Computed values

Task: estimate the HSE06 result for the (100) surface of Mg2TaN3 (space group Cmc21) (15.2 Å film).
Answer: ionization potential 5.41 eV

Q: What does PBEsol give for Pb2UCoO6 (space group Fm-3m) (remark: doubtful)?
A: The magnetic moment is 0.30 μB/atom.

Task: estimate the PBEsol result for Fe3Co4 (space group R-3m).
Answer: density of states within about 0.4 eV of the Fermi level 0.855 states/eV per atom, spin polarisation near the Fermi level -55.26 % and largest spin moment on one atom 2.732 μB

Q: What does MS1 give for a Li dopant on a Be site in Sr3BeN2O (space group P4/mmm) (1/4 substitution) (remark: doubtful: the moment doesn't fit the electron count, so bands are partly filled on this k-mesh)?
A: The net spin moment of the cell is 0.555 μB and the largest spin moment on one atom is 0.140 μB.

Task: estimate the r²SCAN result for a neutral As antisite on the P site in AlB3PAs3 (space group Pm) (32-atom host supercell).
Answer: density of states within about 0.4 eV of the Fermi level 0.024 states/eV per atom

Task: estimate the r2SCAN+SOC result for Ba2ZnIn3Ga4 (space group P-4m2).
Answer: density of states within about 0.4 eV of the Fermi level 0.308 states/eV per atom

Q: What does SOGGA give for Ag21Al2Sn (space group Immm)?
A: The density of states within about 0.4 eV of the Fermi level is 0.262 states/eV per atom.

Q: What does PBEsol give for Cu3NiAl6 (space group Amm2) (remark: doubtful: the cell and its end members may not have kept one structure)?
A: The energy of mixing from Ni2Al3 and Cu2Al3 in the I4/mmm structure is 15.12 meV/atom.

Q: What does HSE06+D3(BJ) give for TaW3SSe7 (space group Cm)?
A: The density of states within about 0.4 eV of the Fermi level is 0.187 states/eV per atom.

Task: estimate the rMS-RPBEl result for B substituting for C (site 2 of 2) in CsCaCO3F (space group P-62m) (1 in 6).
Answer: calculated widest gap near the Fermi level 5.340 eV and calculated gap between filled and empty levels 0.016 eV

Task: estimate the PBEsol result for a neutral Ba-site vacancy (13-fold site) in Ba2SrMg (space group P4mm) (32-atom host supercell).
Answer: density of states within about 0.4 eV of the Fermi level 1.384 states/eV per atom

Task: estimate the SG4 result for a (101) film of Nb2Co (about 10 Å thick, with Ni for the outermost Co).
Answer: work function 4.02 eV

Q: What does HSE03 give for Cs2CaCl2I2 (space group I4/mmm)?
A: The electron effective mass is 0.34 m_e.

Q: What does PBEsol give for a neutral Ti-site vacancy (next to 1 Ge and 4 Si) in ordered TiVGe0.5Si0.5 (space group P4mm) (24-atom host supercell)?
A: The density of states within about 0.4 eV of the Fermi level is 0.724 states/eV per atom.

Task: estimate the rVV10 result for a 2D sheet of ordered MoS0.5SeTe0.5 (space group Cm) (2-layer) (remark: doubtful).
Answer: electron affinity 4.36 eV

Task: estimate the PBEsol result for the (010) surface of Ti5FeN6 (space group C2/m) (13.4 Å film) (remark: not the ground state).
Answer: work function 3.50 eV

Task: estimate the HISS result for an Ir dopant on a Nb site in Ba2LaNbO6 (space group C2/m) (1/4 substitution).
Answer: calculated widest gap near the Fermi level 2.603 eV, calculated gap between filled and empty levels 2.603 eV and net spin moment of the cell 2 μB

Q: What does MS-PBEl give for the Al2GeTe (110) surface (space group I-42d) (film thickness 14.8 Å) (remark: doubtful: it includes the strain energy of another functional's geometry)?
A: The surface energy is 0.63 J/m2.

Q: What does HSE06 give for the Tl2WCl4Br2 (110) surface (space group C2/m) (film thickness 11.4 Å) (remark: doubtful: it includes the strain energy of another functional's geometry)?
A: The surface energy is 0.01 J/m2.

Q: What does r²SCAN give for the SrAuP (11-20) surface (space group P63/mmc) (film thickness 8.6 Å)?
A: The electron affinity is 2.96 eV.

Q: What does r²SCAN give for Ga3PAs2 (space group Pm)?
A: The lattice constant a is 6.852 Å, the lattice constant b is 3.958 Å and the lattice constant c is 9.684 Å.

Q: What does r²SCAN give for Ti3AlN (space group Cmcm)?
A: The formation energy is -1.10 eV/atom.

Task: estimate the r²SCAN result for the Mg4IrPdIn2 (11-20) surface (space group P-6m2) (film thickness 4.6 Å).
Answer: work function 3.75 eV

Q: What does PBEsol give for the BaCuSn (010) surface (space group C2/m) (film thickness 8.7 Å)?
A: The work function is 3.28 eV.

Task: estimate the r²SCAN result for the ScVSb (100) surface (space group Pnma) (film thickness 10.7 Å) (remark: doubtful).
Answer: mean distance to the nearest neighbour 2.733 Å, distance between the film's outermost nuclei 9.559 Å and shortest distance between two atoms 2.612 Å

Task: estimate the HSE06 result for a neutral Ti antisite on the Ge site in TiGeO4 (space group P21212) (24-atom host supercell).
Answer: mean outward shift of the defect site's first shell of neighbours 0.037 Å and largest shift of a host atom 0.044 Å

Task: estimate the HSE06 result for a neutral Cu-site vacancy (next to 12 Cu) in RuCu5 (space group C2/m) (30-site supercell, μ_Ru at the Ru-rich limit) (remark: doubtful: it includes the strain energy of another functional's geometry).
Answer: formation energy 1.04 eV

Task: estimate the r2SCAN+SOC result for a Nb dopant on a Ta site (site 3 of 3) in Ta6VC7 (space group R-3m) (4.17% Nb doping) (remark: doubtful: the cells may differ in a second way, such as a distortion that only some of them made, so their differences needn't come from the stated change).
Answer: density of states within about 0.4 eV of the Fermi level 0.336 states/eV per atom

Task: estimate the HSE06 result for Ba8Ca (space group I4/mmm) (remark: doubtful: it includes the strain energy of another functional's geometry).
Answer: formation energy 0.02 eV/atom

Task: estimate the r2SCAN-L result for ordered In0.125Ga0.875 (space group I4/mmm).
Answer: volume 19.7 Å³/atom

Q: What does r²SCAN give for a Te dopant on an As site in Sb3AsSe6 (space group P21/m) (1/4 substitution)?
A: The calculated gap between filled and empty levels is 0.000 eV.

Q: What does HSE06 give for a neutral Te-site vacancy in ordered InTe0.25S0.75 (space group Pm) (supercell size: 32 atoms, reference: pure elements) (remark: doubtful: it includes the strain energy of another functional's geometry)?
A: The formation energy is 1.43 eV.